Q: What does a learned potential, harmonic, on a structure that the potential relaxed and DFT didn't give for rhombohedral Cd4KP3 (space group No. 166)?
A: The lowest optical phonon at Γ (negative if imaginary) by a learned potential is 37 cm⁻¹, the highest phonon at Γ without the LO shift by a learned potential is 278 cm⁻¹, the lowest phonon among the waves that double the cell (negative if imaginary) by a learned potential is 8 cm⁻¹, the most imaginary phonon (negative, or 0 if there is none) by a learned potential is -19 cm⁻¹ and the top of the phonon spectrum by a learned potential is 322 cm⁻¹.

Task: estimate the a learned potential, harmonic, on a structure that the potential relaxed and DFT didn't result for Y2Ni2I (space group P63/mmc).
Answer: lowest optical phonon at Γ (negative if imaginary) by a learned potential 34 cm⁻¹, highest phonon at Γ without the LO shift by a learned potential 266 cm⁻¹, lowest phonon among the waves that double the cell (negative if imaginary) by a learned potential 18 cm⁻¹, most imaginary phonon (negative, or 0 if there is none) by a learned potential 0 cm⁻¹, top of the phonon spectrum by a learned potential 278 cm⁻¹ and mean phonon frequency by a learned potential 126 cm⁻¹

Q: What does PET-MAD, harmonic, on a structure that the potential relaxed and DFT didn't give for monoclinic potassium fluoroselenite (space group No. 8)?
A: The lowest optical phonon at Γ (negative if imaginary) by a learned potential is 5 cm⁻¹, the highest phonon at Γ without the LO shift by a learned potential is 875 cm⁻¹, the lowest phonon among the waves that double the cell (negative if imaginary) by a learned potential is -68 cm⁻¹, the most imaginary phonon (negative, or 0 if there is none) by a learned potential is -68 cm⁻¹ and the top of the phonon spectrum by a learned potential is 906 cm⁻¹.

Task: estimate the a learned potential, harmonic, on a structure that the potential relaxed and DFT didn't result for CaAl2O4 (space group Pmn21).
Answer: lowest optical phonon at Γ (negative if imaginary) by a learned potential 59 cm⁻¹, highest phonon at Γ without the LO shift by a learned potential 947 cm⁻¹, lowest phonon among the waves that double the cell (negative if imaginary) by a learned potential 20 cm⁻¹ and top of the phonon spectrum by a learned potential 972 cm⁻¹

Q: What does a learned potential, harmonic, on a structure that the potential relaxed and DFT didn't give for tetragonal LaAgTe2 (space group No. 113)?
A: The lowest optical phonon at Γ (negative if imaginary) by a learned potential is 39 cm⁻¹, the highest phonon at Γ without the LO shift by a learned potential is 157 cm⁻¹, the lowest phonon among the waves that double the cell (negative if imaginary) by a learned potential is 13 cm⁻¹, the most imaginary phonon (negative, or 0 if there is none) by a learned potential is 0 cm⁻¹, the top of the phonon spectrum by a learned potential is 181 cm⁻¹ and the mean phonon frequency by a learned potential is 89 cm⁻¹.

Q: What does PET-OMat, harmonic (on a structure that the potential relaxed and DFT didn't) give for tetragonal CrTiH3 (space group No. 129) (element: H)?
A: The lowest optical phonon at Γ (negative if imaginary) by a learned potential is 129 cm⁻¹, the highest phonon at Γ without the LO shift by a learned potential is 1341 cm⁻¹, the lowest phonon among the waves that double the cell (negative if imaginary) by a learned potential is 65 cm⁻¹, the most imaginary phonon (negative, or 0 if there is none) by a learned potential is 0 cm⁻¹, the top of the phonon spectrum by a learned potential is 1368 cm⁻¹ and the mean phonon frequency by a learned potential is 836 cm⁻¹.

Q: What does PET-OMat, harmonic, on a structure that the potential relaxed and DFT didn't give for YAcIn (space group P63/mmc)?
A: The lowest optical phonon at Γ (negative if imaginary) by a learned potential is 42 cm⁻¹, the highest phonon at Γ without the LO shift by a learned potential is 121 cm⁻¹, the lowest phonon among the waves that double the cell (negative if imaginary) by a learned potential is -31 cm⁻¹, the most imaginary phonon (negative, or 0 if there is none) by a learned potential is -31 cm⁻¹ and the top of the phonon spectrum by a learned potential is 127 cm⁻¹.

Task: estimate the a learned potential, harmonic, on a structure that the potential relaxed and DFT didn't result for orthorhombic SnRe3As3P3 (space group No. 42) (element: Sn).
Answer: lowest optical phonon at Γ (negative if imaginary) by a learned potential 103 cm⁻¹, highest phonon at Γ without the LO shift by a learned potential 405 cm⁻¹, lowest phonon among the waves that double the cell (negative if imaginary) by a learned potential 75 cm⁻¹, most imaginary phonon (negative, or 0 if there is none) by a learned potential 0 cm⁻¹, top of the phonon spectrum by a learned potential 408 cm⁻¹ and mean phonon frequency by a learned potential 230 cm⁻¹